Calculations on Zn2Sn2SbP3 (space group C2) (at 300 K) with r2SCAN+rVV10 yield a phonon frequency at 50% of cumulative κ_lat (grain size 100 nm) of 58 cm^-1 and a phonon frequency at 90% of cumulative κ_lat (grain size 100 nm) of 120 cm^-1. With DFT (r2SCAN), we obtain for pyrite FeS2 (space group Pa-3) (at 600 K) a phonon frequency at 50% of cumulative κ_lat (grain size 100 nm) of 188 cm^-1 and a phonon frequency at 90% of cumulative κ_lat (grain size 100 nm) of 318 cm^-1. With DFT (r2SCAN), we obtain for MgO4PtZn (space group No. 74) (absolute temperature 300 K) a phonon frequency at 50% of cumulative κ_lat (grain size 100 nm) of 95 cm^-1 and a phonon frequency at 90% of cumulative κ_lat (grain size 100 nm) of 246 cm^-1. With r2SCAN+U, we obtain for Ba3CoO6Sc (space group No. 167) (absolute temperature 300 K) a phonon frequency at 50% of cumulative κ_lat (grain size 100 nm) of 115 cm^-1 and a phonon frequency at 90% of cumulative κ_lat (grain size 100 nm) of 316 cm^-1. Calculations on kyawthuite (bismuth antimonate) (absolute temperature 600 K) with DFT (r2SCAN) yield a phonon frequency at 50% of cumulative κ_lat (grain size 100 nm) of 68 cm^-1 and a phonon frequency at 90% of cumulative κ_lat (grain size 100 nm) of 424 cm^-1. Calculations on CoO2Se2Sr2Zn (space group No. 156) (absolute temperature 300 K) with DFT (r2SCAN) yield a phonon frequency at 50% of cumulative κ_lat (grain size 100 nm) of 78 cm^-1 and a phonon frequency at 90% of cumulative κ_lat (grain size 100 nm) of 146 cm^-1. Calculations on Ho2O4SeSi (space group No. 57) (absolute temperature 300 K) with DFT (r2SCAN) yield a phonon frequency at 50% of cumulative κ_lat (grain size 100 nm) of 72 cm^-1 and a phonon frequency at 90% of cumulative κ_lat (grain size 100 nm) of 318 cm^-1. With DFT (r2SCAN), we obtain for ordered MgSn0.5Si0.5N2 (space group No. 121) (absolute temperature 600 K) a phonon frequency at 50% of cumulative κ_lat (grain size 100 nm) of 131 cm^-1 and a phonon frequency at 90% of cumulative κ_lat (grain size 100 nm) of 348 cm^-1. Calculations on PbFCl-type samarium oxide chloride (absolute temperature 600 K) with DFT (r2SCAN) yield a phonon frequency at 50% of cumulative κ_lat (grain size 100 nm) of 99 cm^-1 and a phonon frequency at 90% of cumulative κ_lat (grain size 100 nm) of 428 cm^-1. With r2SCAN+rVV10, we obtain for Zn(AsF6)2 (space group P-1) (at 300 K) a phonon frequency at 50% of cumulative κ_lat (grain size 100 nm) of 51 cm^-1 and a phonon frequency at 90% of cumulative κ_lat (grain size 100 nm) of 205 cm^-1. Calculations on Nd3O7Ta (space group No. 20) (absolute temperature 600 K) with DFT (r2SCAN) yield a phonon frequency at 50% of cumulative κ_lat (grain size 100 nm) of 59 cm^-1 and a phonon frequency at 90% of cumulative κ_lat (grain size 100 nm) of 281 cm^-1. Calculations on tin(IV) selenide (space group No. 122) (absolute temperature 300 K) with r2SCAN+rVV10 yield a phonon frequency at 50% of cumulative κ_lat (grain size 100 nm) of 34 cm^-1 and a phonon frequency at 90% of cumulative κ_lat (grain size 100 nm) of 92 cm^-1.